Calculated properties

r²SCAN+rVV10 predicts that tetragonal WSi2(101)/orthorhombic Pb2OClF(001), coincidence cell 4 (remark: this method failed a lab check: work of separation) has a work of separation per unit area of 0.660 J/m².

a dielectric-dependent hybrid with spin–orbit coupling gives the β-Al0.75In0.25GaO3–β-Al0.5Ga1.5O3 heterointerface, (−201) orientation, at the in-plane lattice constant of β-Ga2O3 a conduction band offset ΔEc (positive if lower in β-Al0.75In0.25GaO3) of -0.193 eV, a computed energy gap of β-Al0.75In0.25GaO3 of 5.53 eV and a computed energy gap of β-Al0.5Ga1.5O3 of 5.41 eV.